With r2SCAN+rVV10, we obtain for tetrakis(dimethylamido)hafnium adsorbed on clean Ta(110) (cell footprint 1.23 nm²) a shortest distance from the molecule's Hf to the surface's Ta of 3.02 Å, a shortest distance from the molecule's N to the surface's Ta of 2.27 Å, an elongation of the molecule's most stretched Hf-N bond on adsorption of 7 % and a net Bader charge of the adsorbed molecule of -0.62 e.